WC predicts that CMoNNb (No. 156) (+2.4% biaxial strain in the (0001) plane) has a N(E) within ~0.2 eV of E$_{F}$ of 0.407 states/eV per atom.